{"compound": "LiGaV4O8", "space_group": "I-4", "method": "r2SCAN", "lowest magnon velocity [km/s]": 12}
{"compound": "Tb4Mg3Co2", "space_group": "P2/m", "method": "r2SCAN", "lowest magnon velocity [km/s]": 7.7}
{"compound": "MgTi2MnIr2Ga2", "space_group": "P-4m2", "method": "r2SCAN", "lowest magnon velocity [km/s]": 16}
{"compound": "Hf2MnAu", "space_group": "P4/mmm", "method": "r2SCAN", "lowest magnon velocity [km/s]": 31}
{"compound": "Fr2MnS2", "space_group": "Ibam", "method": "r2SCAN", "lowest magnon velocity [km/s]": 0.71}
{"compound": "CsAgMnSe2", "space_group": "I-4m2", "method": "r2SCAN", "lowest magnon velocity [km/s]": 0.06}
{"compound": "FePdAl2", "space_group": "P4/mmm", "method": "r2SCAN", "lowest magnon velocity [km/s]": 140}
{"compound": "Mg14CoFeO16", "space_group": "Pmmm", "method": "r2SCAN", "lowest magnon velocity [km/s]": 0.54}
{"compound": "Ba2CuWO6", "space_group": "I4/mmm", "method": "r2SCAN", "lowest magnon velocity [km/s]": 1.8}
{"compound": "InIrO4", "space_group": "I41md", "method": "r2SCAN", "lowest magnon velocity [km/s]": 25}
{"compound": "ThFe2Si2", "space_group": "I4/mmm", "method": "r2SCAN", "remark": "With all its spins parallel, the crystal lies 43 meV per spin above this order in r2SCAN, which is far less than in the model. So its spins don't follow the model, and none of these values can be relied on", "lowest magnon velocity [km/s]": 38}